{"compound": "SnBi4S7", "space_group": "No. 164", "system": "uniaxial [11-20] strain of +1.2%", "method": "LDA", "energy relative to the unstrained cell [meV/atom]": 0.824, "uniaxial stress, positive in tension [GPa]": 0.912}
{"compound": "CsCdGaCl6", "space_group": "No. 149", "method": "r²SCAN", "electron effective mass [electron masses]": 0.80}
{"compound": "MgHf2C", "space_group": "No. 166", "method": "WC", "density of states within about 0.2 eV of the Fermi level [states/eV per atom]": 0.453, "mean Fermi velocity [10⁵ m/s]": 3.673}
{"compound": "Li2H6PtO6", "space_group": "No. 147", "system": "(0001)-plane biaxial strain: -1.5%", "method": "MACE-MPA-0+D3(BJ) (machine-learned potential)", "volume [Å³ per atom]": 7.3}